With r²SCAN on r²SCAN+rVV10 geometries, we obtain for a surface Ru atom (bonded to 6 Al and 4 Ru, and to S of the adsorbate; 0.1 Å above the adsorbate-free surface's top heavy atom; one of 2 alike) beside adsorbed atomic S on bare RuAl (110) substrate (1.00 nm⁻² coverage) a Bader charge on Ru in the ground state of -1.36 e and a Ru Bader charge (core-hole state, incl. hole charge) of -1.30 e.
Calculations on a surface Ru atom (bonded to 9 Ru, and to O of the adsorbate; 1.2 Å below the adsorbate-free surface's top heavy atom) beside intact adsorbed Si(OEt)4 on Ru(0001), with a quarter layer of O in hcp hollows (2×2) (coverage 0.99 per nm²) with r²SCAN on r²SCAN+rVV10 geometries yield a Bader charge on Ru in the ground state of 0.11 e and a Ru Bader charge (core-hole state, incl. hole charge) of -0.17 e.
Calculations on Ru_Al at the (110) APB in rhodium aluminide [Pm-3m, #221] (displacement vector 1/2[1-11], after lateral displacement from the ideal structure) with r2SCAN meta-GGA yield a Bader charge of Ru at the site nearest the fault plane of -0.19 e, a nearest-neighbour distance of Ru at the site closest to the fault plane of 2.535 Å, a Bader charge of Ru far from the fault of 0.12 e, a nearest-neighbor distance of Ru far from the fault of 2.629 Å and a defect relaxation volume away from the fault, in the bulk-like region of 4.5 Å³.
With r2SCAN meta-GGA, we obtain for interstitial Ru in amorphous GeSe2 (net charge 0, mean of the cells) (remark: a learned potential made the glass; the guest binds to a flaw of the glass in some cells) a Bader charge on the ruthenium (Ru) atom before migration of 0.24 e, a M_tot at the migration IS of 0 μB, a shortest interatomic distance to Ru in the initial state of migration of 2.42 Å and a host strain energy at the start of the migration path of 2.12 eV.
Calculations on single ruthenium adatom on suspended monolayer GaSe without defects (at its landing site) with r²SCAN+rVV10 yield an electrons lost by Ru according to Bader charge analysis of 0.22 e, a local magnetic moment on the Ru atom from Hirshfeld partitioning of 1.76 μB, a total spin moment M_tot of 2 μB and a distance of closest approach between Ru and Se atoms of 2.55 Å.
Calculations on an extra Ru atom in hydrogenated amorphous silicon nitride (SiN:H) with 20% H (charge +4, mean over cells' lowest sites) with r2SCAN meta-GGA (remark: the glass is a bond-switching model; charge or spin leaves the guest in some cells; an electronic state is unsure) yield an electrons lost by Ru according to Bader charge analysis of 0.97 e and a total spin moment M_tot of 0 μB.
Calculations on free-standing monolayer 1H-MoS2 with a 21.8°, S-S-bonded 5-7 tilt boundary and one adsorbed Ru atom (at its landing site) with r²SCAN+rVV10 yield an electrons lost by Ru according to Bader charge analysis of 0.31 e, a distance of closest approach between Ru and S atoms of 2.25 Å and a distance of closest approach between Ru and Mo atoms of 2.64 Å.
With r2SCAN meta-GGA, we obtain for interstitial Ru in amorphous Ti42Si8N50 (starting positions at the largest voids, after relaxation, mean over sites) (remark: a learned potential made the glass) a q_Bader(Ru) at the lowest-barrier saddle point of -0.25 e, a volume assigned to ruthenium by Bader partitioning at the transition state of the lowest-activation-energy hop of 18.8 Å³, a magnetic moment of Ru at the easiest hop's saddle of 0.1 μB and a shortest interatomic distance to Ru at the saddle point of the minimum-barrier jump of 2.09 Å.